DFT results

KAcTe2 [P63/mmc] / GGA-PBEsol / enthalpy of formation -1.44 eV/atom
orthorhombic Pt₅Pb₃ [Cmmm] / PET-OMat-S (machine-learned potential) (remark: doubtful: it relaxed to a cell whose proportions differ from the given one's by over 8%) / enthalpy of formation 0.05 eV/atom
Al2SeSCl2 [P-1] / rMS-RPBEl (remark: doubtful: it includes the strain energy of another functional's geometry) / enthalpy of formation -1.20 eV/atom
tetragonal Ag₂ZnCl₄ [I4̄] / SevenNet-0 (machine-learned potential) / enthalpy of formation -0.83 eV/atom
Ge5SSe2Te2 [Cm] / PET-MAD-S 1.6 (machine-learned potential) / enthalpy of formation -0.11 eV/atom
trigonal Al₃NPAs [P3m1] / GGA-PBEsol / enthalpy of formation -0.49 eV/atom
tetragonal Ca₄CdAs [P4/mmm] / HSE (remark: doubtful: it includes the strain energy of another functional's geometry) / enthalpy of formation -0.56 eV/atom
tetragonal La₆ZnGaIn₄ [I4/mmm] / GGA-PBEsol / enthalpy of formation -0.49 eV/atom